Computed values

Calculations on Rb2Ni2Si2O7 (space group P-31m) with PBE+U yield a heat of formation of -2.3 eV atom⁻¹.
With PBEsol, we obtain for Ba2ZrTiO6 (barium zirconium titanium oxide) (space group Fm-3m) a heat of formation of -3.4 eV atom⁻¹.
Calculations on TlPbCl2Br (space group Pmma) with SevenNet-l3i5 (machine-learned potential) yield a heat of formation of -1.0 eV atom⁻¹.
Calculations on LaPrCr2O6 (lanthanum praseodymium chromium oxide) (space group Pmc2_1) with PBE+U yield a heat of formation of -3.2 eV atom⁻¹.
Calculations on CaHfMn4Si4 (calcium hafnium manganese silicide) (space group C2/m) with PBEsol yield a heat of formation of -0.5 eV atom⁻¹.
With rSCAN, we obtain for LuZrNO2 (space group Pmma) (remark: doubtful: it includes the strain energy of another functional's geometry) a heat of formation of -2.6 eV atom⁻¹.
With LDA, we obtain for GaSiGe2 (space group P1) (P1 order with 62% unlike pairs) a heat of formation of 0.2 eV atom⁻¹.
With optB88-vdW, we obtain for Pt3Se2Te4 (space group Cm) (remark: doubtful: it includes the strain energy of another functional's geometry) a heat of formation of -0.2 eV atom⁻¹.
Measurements on TiS (P63/mmc) find a formation enthalpy of -271.96 kJ/mol (NiAs type, 298 K). Calculations on NiAs-type TiS with MS2 (remark: doubtful: it includes the strain energy of another functional's geometry) yield a heat of formation of -1.5 eV atom⁻¹.
With MACE-MPA-0 (machine-learned potential), we obtain for GeSiO4 (space group C2) (C2 order with 38% unlike pairs) a heat of formation of -2.4 eV atom⁻¹.
With PBE, we obtain for Sn2LaNbO6 (tin lanthanum niobium oxide) (space group Fm-3m) (remark: doubtful: it includes the strain energy of another functional's geometry) a heat of formation of -2.0 eV atom⁻¹.
With PBEsol, we obtain for Mg2YCP (space group P4mm) a heat of formation of -0.5 eV atom⁻¹.
With r2SCAN, we obtain for Rb3TaNb2O9 (rubidium tantalum niobium oxide) (space group Cm) a heat of formation of -2.7 eV atom⁻¹.
Calculations on HfZrC2 (space group R-3m) with PW91 yield a heat of formation of -1.0 eV atom⁻¹.
With r2SCAN, we obtain for Hf5TiN6 (space group C2/m) a heat of formation of -2.0 eV atom⁻¹.
Calculations on Os4GeSi3 (space group R3) with SevenNet-l3i5 (machine-learned potential) yield a heat of formation of -0.3 eV atom⁻¹.
With LDA, we obtain for Sn2Pb3Si3 (tin lead silicide) (space group R3m) a heat of formation of 0.3 eV atom⁻¹.
Calculations on Ti2NbGe6 (titanium niobium germanide) (space group C222) with LDA yield a heat of formation of -0.5 eV atom⁻¹.
With LAK, we obtain for ZnSnS3 (zinc tin sulfide) (space group R3c) (remark: doubtful: it includes the strain energy of another functional's geometry) a heat of formation of -0.6 eV atom⁻¹.
Calculations on LaGeAs (space group I-4m2) with LDA yield a heat of formation of -0.8 eV atom⁻¹.
Calculations on MgPbSSe (space group P3m1) with MACE-MPA-0 (machine-learned potential) yield a heat of formation of -0.8 eV atom⁻¹.
With LDA, we obtain for Ni2NCl (space group P-4m2) (remark: doubtful: it includes the strain energy of another functional's geometry) a heat of formation of -0.2 eV atom⁻¹.
With SevenNet-0 (machine-learned potential), we obtain for Fe2MnPt3Ni2 (space group Cmmm) a heat of formation of -0.1 eV atom⁻¹.
Calculations on the Ta-Al compound TaAl5 (space group R-3c) with PET-OMat-S (machine-learned potential) yield a heat of formation of -0.2 eV atom⁻¹.